Tl2OsI2Br4 in C2/m
functional: r2SCAN+rVV10
me* (DOS): 1.6 m₀
Nc at 300 K: 4.9e+19 cm⁻³
E(next same-spin CB) − E(lowest CB): 0.18 eV
hole eff. mass: 2.1 m₀
hole DOS effective mass: 3.0 m₀
effective density of states at the valence band edge at 300 K: 1.3e+20 cm⁻³

Cs2(O2)F6 in P1
functional: r2SCAN
E_hull: 29 meV per atom
cohesive energy (E_coh): 2.47 eV/atom
ρ: 3.39 g/cm3

Sr2RhZn3Ge4 in P-4m2
functional: r2SCAN
Rh–Ge nearest-neighbor distance: 2.53 angstrom
Zn–Ge nearest-neighbor distance: 2.53 angstrom
Sr–Zn nearest-neighbor distance: 3.33 angstrom

NaRu2P2 in I4/mmm
functional: r2SCAN
reflectance at a wavelength of 450 nm: 40 %
reflectance at a wavelength of 550 nm: 45 %
reflectance at a wavelength of 633 nm: 41 %
reflectance at a wavelength of 650 nm: 41 %

Heusler Fe2SnTi in Fm-3m, cubic
functional: r2SCAN
bulk modulus: 132 GPa

Ba3Rh3Sn in Cmcm, orthorhombic
functional: r2SCAN
average volume of barium atoms by Bader partitioning: 27.9 Å³
average volume of rhodium atoms by Bader partitioning: 26.8 Å³
average volume of tin atoms by Bader partitioning: 28.3 Å³

C10H14AgNO6S in P21, monoclinic
functional: r2SCAN+rVV10
Ag–O nearest-neighbor distance: 2.23 angstrom

C9H12CuN2O7 in P-1, triclinic
functional: r2SCAN+rVV10 shifted to the HSE06 gap
static index of refraction (electronic only): 1.65
high-frequency dielectric constant ε∞: 2.71
index of refraction n for 589 nm light: 1.67
optical anisotropy Δn in the long-wavelength limit: 0.310
double refraction for 589 nm light: 0.332
reciprocal dispersive power: 39